Q: What does r²SCAN give for the O 1s core level of α-Al2O3 in R-3c (reference: IrO2, in space group 136)?
A: The binding energy with respect to the top of the valence band is 528.72 eV, the binding energy shift ΔEB is -1.28 eV, the initial-state core-level shift is -4.09 eV and the core-level shift due to final-state effects is 2.80 eV.

Q: What does r²SCAN give for the Ba 3d core level of rhombohedral Ba2SrWO6 in R-3, rhombohedral (reference: barium, in space group 229)?
A: The binding energy with respect to the top of the valence band is 778.27 eV, the binding energy shift ΔEB is -2.23 eV, the initial-state core-level shift is -4.06 eV and the core-level shift due to final-state effects is 1.84 eV.

Q: What does r²SCAN give for the Ge 3d core level of chalcopyrite CdGeAs2 in I-42d (reference: germanium, in space group 227)?
A: The binding energy with respect to the top of the valence band is 29.78 eV, the binding energy shift ΔEB is 0.42 eV, the initial-state core-level shift is 0.41 eV and the core-level shift due to final-state effects is 0.01 eV.

Task: estimate the r²SCAN result for the P 2p core level of chalcopyrite CdSiP2 (reference: CoP, in space group 62).
Answer: binding energy with respect to the top of the valence band 127.84 eV, binding energy shift ΔEB -1.66 eV, initial-state core-level shift -2.17 eV and core-level shift due to final-state effects 0.51 eV